DFT results

r²SCAN+rVV10 gives the band of the Ga-O stretch of OH bonded to Ga (the higher in wavenumber of 2 such; one mode per cell) at the reacting site before the step O-H* + Si(OEt)4 → O-Si(OEt)3* + EtOH on amorphous InGaZnO$_{4}$ with 6.9 OH/nm² (lateral cell size 1.2 nm²) (remark: such values missed their lab check in r2SCAN+rVV10; one small patch, and a learned potential made the glass) a harmonic wavenumber of 683 1/cm and a harmonic wavenumber ν̃ of the deuterated analogue (D instead of H) of 668 1/cm.
RPBE on r²SCAN+rVV10 geometries predicts that one Pb atom on a free-standing trigonal-prismatic (1H) MoS$_{2}$ monolayer with two adjacent S top-bottom pairs missing (remark: not checked against measurements) has a penetration barrier through the sheet from the landing site of 3.95 eV.
r²SCAN on HSE06 geometries gives Ge on C's site next to Mg on C's site in C in Fd-3m (charge -1, spin 1/2, about Cs symmetry, nucleus: C with 4 C at 1.55 to 1.58 Å, 2.56 Å from the atom with the most spin, mean of 2 alike) (remark: in a test radical the isotropic part was over 25% off the all-electron value) a ¹³C isotropic hyperfine parameter a$_{iso}$ of 20.5 MHz and a b(¹³C) (where A∥ = a + 2b) of 1.43 MHz.
transition-state theory on PBEsol with r²SCAN+rVV10's prefactor predicts that a lone Bi ad-atom on Cu(100) (remark: the same calculation in r2SCAN+rVV10 missed its lab check on barriers) has a hopping rate per path in the easiest direction at 25 °C of 710 s⁻¹, a hopping rate per path in the easiest direction at 100 °C of 54000 s⁻¹, a hopping rate per path in the easiest direction at 250 °C of 7.7e+06 s⁻¹ and a hopping rate per path in the easiest direction at 400 °C of 1.2e+08 s⁻¹.
r²SCAN+rVV10 gives polar o-HfO$_{2}$ with 12.5% of the cations replaced by Y and 3.12% of the O sites left vacant as compensation (coherent with the (111) plane of the polar phase at 0% biaxial strain, in its own most stable orientation, one SQS supercell (Hf$_{28}$Y$_{4}$O$_{62}$)) an effective coordination of Y atoms of 6.8, an average length of bonds to Y of 2.286 Å, an effective coordination of Hf atoms of 6.5, an average length of bonds to Hf of 2.125 Å, an effective coordination of O atoms of 3.4 and an average length of bonds to O of 2.138 Å.
r²SCAN predicts that an In atom (bonded to 6 O; 3.96 Å from the defect) at two interstitial H from a split H2 (charge 0; as one H on metal and a hydroxyl; the metals nearest to either H are Zn at 1.6 Å, In at 2.7 Å, In at 2.8 Å, Zn at 2.8 Å and In at 3.1 Å) in amorphous In-Ga-Zn-O (In:Ga:Zn = 2:1:2) (remark: such values missed their lab check, which had only other elements; a learned potential made the glass) has a C_Q(¹¹⁵In) of -166 MHz and an electric-field-gradient (EFG) asymmetry η of 0.24.
HSE06 on r²SCAN geometries gives an O atom (bonded to 2 Ga and 1 Zn at 1.82 to 2.11 Å) in amorphous Ga-Zn oxide (Ga:Zn = 2:1) (defect-free, quenched sample 3) (remark: such values missed their lab check; a learned potential made the glass) an electric quadrupole coupling constant C_Q of the O-17 nucleus of 5.83 MHz.
GGA-PBEsol predicts that diffusion of the pair of substitutional Mg and a vacancy on Si sites along the (112)[1-10] symmetric tilt grain boundary in C11b WSi2 (remark: not checked against measurements) has a segregation energy relative to the same defect in bulk WSi$_{2}$ (negative = favourable) of -2.21 eV.
r²SCAN predicts that a Ga atom (bonded to 5 O; to 4 O without the defect; 3.98 Å from the defect) at an O vacancy (charge +2; the missing O was bonded to 1 In and 2 Ga; nearest metals In at 2.2 Å, Ga at 2.4 Å, Ga at 2.8 Å, In at 2.9 Å and In at 3.4 Å) in a-InGaO (In:Ga = 1:1) (remark: such values missed their lab check; a learned potential made the glass; includes a lasting rearrangement of the glass) has a C_Q (e²qQ/h) of ⁷¹Ga of -19.2 MHz and an electric-field-gradient (EFG) asymmetry η of 0.79.
r²SCAN predicts that a suspended (100)-oriented film, 1.5 nm in thickness, of Nb$_{3}$Al (triniobium aluminide) in Pm$\bar{3}$n, No. 223 (11 atomic layers thick, two Al/Nb-terminated surfaces, T = 300 K, current parallel to the more resistive in-plane <100> axis) (remark: not checked against measurements; magnetic here, unlike the bulk, perhaps spuriously; functionals differ widely on its moments) has a ballistic conductance per unit width for a Fermi level shift of -0.2 eV of 8.02 G₀/nm, a ballistic conductance per unit width for a Fermi level shift of -0.1 eV of 7.09 G₀/nm, a ballistic conductance per unit width for a Fermi level shift of +0.1 eV of 6.53 G₀/nm and a ballistic conductance per unit width for a Fermi level shift of +0.2 eV of 6.49 G₀/nm.
r²SCAN+rVV10//rev-vdW-DF2 gives the elementary step HCOOH* → HCOO* + H* on the Ru(0001) surface precovered by 1.3 chd nm⁻² (1.59 nm² cell, chd: 1,3-cyclohexadiene) (remark: the same calculation in rev-vdW-DF2 missed its lab check on clean surfaces' barriers; the search may have missed a lower arrangement of the layer; the clean surface's cell may differ in width) a change in transition-state energy from the clean surface, with both energies relative to the gas of -0.09 eV.
RPBE on r²SCAN geometries gives Be dissolved in WC (tungsten carbide) in P$\bar{6}$m2, No. 187 (chemical potentials bounded by the elemental phases or spontaneous vacancy formation, competing compounds not considered) (remark: not checked against measurements) an equilibrium activation energy for diffusion by the interstitial mechanism, relative to its most stable site (W-rich limit) of 5.05 eV and an equilibrium activation energy for diffusion by the interstitial mechanism, relative to its most stable site (C-rich limit) of 5.05 eV.
LAK on r²SCAN geometries gives AlP (space group F-43m) doped with 7.6×10²⁰ cm⁻³ Cd occupying 3.12% of the Al sublattice (periodically repeated neutral dopants, lattice constants fixed at the undoped r2SCAN values, no SOC) (remark: not checked against measurements; its carriers are neither clearly free nor bound) a CBM energy of the doped crystal relative to the pristine CBM, after alignment at the host cores of 0.056 eV, an unfolded weight at the conduction band edge E$_{c}$ of 98 % and an atom-projected weight of Cd at the conduction band edge E$_{C}$ of 1.4 %.
rev-vdW-DF2//r²SCAN+rVV10 predicts that Cl-for-NH$_{2}$ exchanged GaN(10$\bar{1}$0) at 1.0 per nm², with one NH$_{2}$ on each top Ga and one H on each top N before the exchange (lateral cell area of 0.99 nm²) has a ΔE$_{vac}$ vs. the unmodified surface (referenced to the potential deep in the slab) of 0.40 eV.
harmonic transition-state theory on r²SCAN+rVV10//rev-vdW-DF2 predicts that the reaction CH3C(CH2)NH2* → CH3C(CH)NH2* + H* on Co/Si-terminated CoSi2(110) (remark: the same calculation in rev-vdW-DF2 missed its lab check on barriers) has a log10 k$_{fwd}$ (s⁻¹) at 200 °C of 3.3, a log10 k$_{fwd}$ (s⁻¹) at 300 °C of 5.0, a log10 k$_{fwd}$ (s⁻¹) at 400 °C of 6.2, a log10 of the reverse rate constant in s⁻¹ at 300 °C, per site at unit coverages of 3.5 and a log10 γ at 300 °C, γ = reaction probability per gas-surface collision of 0.0.
RPBE//rev-vdW-DF2 predicts that CH$_{3}$CH$_{2}$I adsorbed on the Ir(111) surface precovered with 2.9 × 10^14 CH$_{2}$CHCH$_{2}$/cm² (simulation cell of 1.03 nm² in the surface plane) (remark: the same calculation in rev-vdW-DF2 missed its lab check on clean surfaces) has an adsorption energy E$_{ads}$ (negative = bound) of 0.79 eV and a change in adsorption energy relative to the clean surface (positive = weaker binding) of 0.94 eV.
PBEsol with a finer k-mesh on r²SCAN+rVV10 geometries gives a ferroelectric o-phase (Pca21) ZrO$_{2}$ (001) layer between two grounded W (110) contacts (8 cation planes thick, bcc W strained to fit the film, abrupt single-domain model, polarization counted from cubic fluorite, with 1/2 H added for each outermost cation at its top interface, at the bottom electrode) (remark: the same calculation in r2SCAN+rVV10 missed its lab check; includes any change in the interface's bonding) a change in electron barrier height on polarisation reversal (pointing away from the electrode minus towards it) of -0.34 eV.
TASK on r²SCAN+rVV10 geometries predicts that 2H-MoTe2 (P63/mmc) with Br on 1.56% of the Te sites (4.1×10²⁰ cm⁻³) (bulk layered crystal, periodic array of neutral dopants, at the undoped r2SCAN+rVV10 lattice, site symmetry 3m, no spin-orbit coupling) (remark: the same calculation in HSE06 missed its lab check; another form is close in energy, and other methods may prefer it; the sampled k-points may miss some valleys) has a blue shift of the absorption edge of the undoped host at the same electron concentration in jellium of 0.055 eV, an optical mass m$_{opt}$ with the donors replaced by host atoms and jellium at the same free-electron count of 0.708 m_0 and an unscreened free-carrier plasma energy of the undoped crystal with as many electrons and a uniform neutralising background of 0.889 eV.
rev-vdW-DF2//r²SCAN+rVV10 gives the reaction H2O(g) + Cl* → OH* + HCl(g) (exchange with a surface group; the molecule's H atom bonds to the surface group's Cl atom, and the rest of the molecule stays on the surface) at a surface Al atom on otherwise unpassivated AlN(10$\bar{1}$0) surface (H adsorbed on a neighbouring N atom, 1.23 nm² slab cell) (remark: not checked against measurements) an adsorption energy before reaction, E(adsorbed) − E(separated) of 0.00 eV, a net reaction energy including product desorption, from separated reactants to separated products of 0.59 eV, a reaction energy ΔE, separated reactants → adsorbed products (before desorption) of -0.13 eV and a ΔE$_{des}$ of the gaseous product of 0.72 eV.
PBEsol on rescaled r²SCAN geometries gives the Mn_Al-N_i pair in Al (aluminum) in Fm$\bar{3}$m, No. 225 (supercell with 108 lattice sites) (remark: not checked against measurements; may not be converged with the k-mesh; only an order of magnitude, with no vibrational entropy) an equilibrium log₁₀[c$_{pair}$/(c$_{1}$ c$_{2}$)] in dilute solution at 100 °C (c$_{1}$ and c$_{2}$ for unpaired atoms, all concentrations per host atom) of 2.0.
B3LYP-D4/C-PCM predicts that the second transition state in the aqueous cleavage of the Si-Ge bond of Si(OH)2-Ge on an edge of a ten-atom cage cut from silicon and capped with H, as on a (100) face, with Si elsewhere (a cluster model of SiGe) by HF (3 further explicit waters, etchant at 1 mol/L, associative path; at this point: Si-Ge breaks) has a Si–Ge_LG distance (LG: leaving group) of 3.061 Å and a modulus of the imaginary frequency ω$_{i}$ of 67 1/cm.
HSE gives Br$_{\mathrm{O}}$ in Dy$_{2}$O$_{3}$ (dysprosium oxide) in Ia$\bar{3}$, No. 206 (remark: a lower state may be missing; the host's gap may be too narrow; this method missed its lab check; 4f levels left out) a transition level ε(+1/0) measured from the VBM of 4.74 eV and a transition level ε(+1/0) measured down from the CBM of 0.73 eV.
r²SCAN predicts that an O atom (bonded to 3 In; to 4 In without the defect; 2.81 Å from the defect) at an O vacancy holding one H (charge -1; as H on metal; the missing O was bonded to 4 In; nearest metals In at 2.0 Å, In at 2.3 Å, In at 2.3 Å, In at 2.3 Å and In at 3.6 Å) in a-InGaO (In:Ga = 3:1) (remark: not checked against measurements; a learned potential made the glass; it may ionize in a larger cell; metals trap two of the electrons, and in HSE06 such forms are almost never as stable as charge +1; without the cell's charged background, about 0.2 eV higher per unit of positive charge; with the core hole its sign may differ) has an O 1s binding energy shift in the initial-state approximation, relative to the O mean in the pristine film of 0.20 eV and an O 1s binding energy shift in the initial-state approximation, relative to the same atom without the defect of -0.23 eV.
r²SCAN predicts that an O vacancy near the interface of Hf0.5Zr0.5O2/SiO2 on Si(001) (0.1 Å into the amorphous Hf0.5Zr0.5O2 from interface 2, the first interface of SiO2 with Hf0.5Zr0.5O2) (remark: one site in one model; a metastable level in HSE06; the glass itself may hold the carrier; the defect moves or rebonds away from this site; includes a wider rearrangement of the stack; the same calculation in HSE06 missed its lab check) has an ε(+1/0) − E$_{VBM}$, Si of 0.63 eV.
optB88-vdW//rev-vdW-DF2 predicts that SiH$_{2}$OCH$_{3}$ on Si-terminated HfSi(210) (b < c < a setting) (remark: the same calculation in rev-vdW-DF2 missed its lab check) has a formation energy relative to CH$_{4}$(g), H$_{2}$O(g), SiH$_{4}$(g) and H$_{2}$(g) of -1.05 eV.
r²SCAN with HSE06 band edges gives Mn$_{\mathrm{Mg}}$ in normal spinel magnesium aluminate (remark: less sure for a partly filled d or f shell; the host's gap may be too narrow; this method missed its lab check) a transition level ε(+2/+1) measured from the VBM of 1.41 eV, a transition level ε(+2/+1) measured down from the CBM of 5.77 eV, a transition level ε(+1/0) measured from the VBM of 2.42 eV and a transition level ε(+1/0) measured down from the CBM of 4.76 eV.
HSE gives F substitutional at the Te site of freestanding single-layer GaTe an upper limit of the stable charge-state range of 1 e and a lowest stable charge state of -1 e.
harmonic transition-state theory on r²SCAN+rVV10//rev-vdW-DF2 predicts that the reaction Zr(cyclo[C(CH2)CHCHCHCH])(CH3O)(MeCp)(CH3)* → Zr(CH3O)(MeCp)(CH3)* + cyclo[C(CH2)CHCHCHCH]* on Al-terminated D023-ZrAl3(110) (remark: the same calculation in rev-vdW-DF2 missed its lab check on barriers; the saddle is mainly another motion than the bond's breaking) has a log10 k$_{fwd}$ (s⁻¹) at 200 °C of 0.2, a log10 k$_{fwd}$ (s⁻¹) at 300 °C of 2.3, a log10 k$_{fwd}$ (s⁻¹) at 400 °C of 3.8 and a log10 of the reverse rate constant in s⁻¹ at 300 °C, per site at unit coverages of -2.9.
optB88-vdW//rev-vdW-DF2 predicts that CH3 adsorbed on Si-terminated NbSi2(10-12) precovered with 3.9 N(CH3)2 per nm² (1.53 nm² cell) (remark: the same calculation in rev-vdW-DF2 missed its lab check on clean surfaces) has an adsorption energy E$_{ads}$ (negative = bound) of -2.14 eV and a change in adsorption energy relative to the clean surface (positive = weaker binding) of 0.34 eV.
TASK gives a vacancy on the Ga site near the interface of SiO$_{2}$ on both polar surfaces of Al$_{0.25}$Ga$_{0.75}$N (in Al$_{0.25}$Ga$_{0.75}$N, 1.2 Å from interface 2 (Al$_{0.25}$Ga$_{0.75}$N (000$\bar{1}$), N face, against SiO$_{2}$), 4 N neighbours) (remark: one site in one model; shallow levels aren't counted; the defect moves or rebonds away from this site; includes a wider rearrangement of the stack) a charge state with minimum formation energy at the Al$_{0.25}$Ga$_{0.75}$N VBM of 3 e and a stable charge state at the CBM of Al$_{0.25}$Ga$_{0.75}$N of -3 e.
RPBE//rev-vdW-DF2 gives the dissociation of adsorbed CH$_{3}$CH$_{2}$OH into adsorbed CH$_{3}$CH$_{2}$O and H on F-precovered Rh(111) (9.9 F atoms per nm²) (simulation cell of 1.01 nm² in the surface plane) (remark: not checked against measurements) a ΔE of reaction with adsorbates at infinite separation of 1.10 eV.
HSE06 on r²SCAN geometries predicts that an O atom (bonded to 3 Ga; 3.29 Å from the defect) at an O vacancy holding two H (charge +2; as one H on metal and a hydroxyl; the missing O was bonded to 3 Ga; nearest metals Ga at 1.7 Å, Ga at 2.1 Å, Ga at 2.9 Å, Ga at 3.3 Å and Ga at 3.4 Å) in amorphous Ga$_{2}$O$_{3}$ (remark: such values missed their lab check; a learned potential made the glass) has an electric quadrupole coupling constant C_Q of the O-17 nucleus of 3.16 MHz.